orthorhombic Zr32Au14C16PS (Amm2)
functional: r2SCAN
density: 9.14 g/cm³
energy above competing phases: 79 meV/atom
cohesive energy: 6.42 eV/atom
states at Fermi level: 0.65 per eV per atom

trigonal Na2Ba3O4 (P-3m1)
functional: r2SCAN+rVV10
shear modulus: 25 GPa
Young's modulus: 67 GPa

trigonal NiHg3 (P-3m1), (10-10) facet, slab: large
functional: r2SCAN
adsorption energy of O by r2SCAN: 1.49 eV

tetragonal perovskite lead titanate
functional: HSE06
theoretical band gap: 2.92 eV

orthorhombic ordered Ba0.5Sr0.5Ge0.5Si1.5 (Pnma), (001) facet
functional: r2SCAN
surface energy: 0.53 J/m2

monoclinic ordered CaCd0.75Zn0.25Hf2O6 (Pm), (102) facet
functional: r2SCAN
surface energy: 1.39 J/m2

monoclinic ordered BaGe1.5Si0.5O5 (P21), carriers: electrons
functional: HSE06
least vertical distance from the electrons' band to the next, near its edge, in HSE06, up to 5 eV: 0.65 eV

tetragonal K2ZnSiSe4 (I-42m)
functional: HSE06
theoretical least direct gap: 3.51 eV
theoretical band gap with spin-orbit coupling: 3.31 eV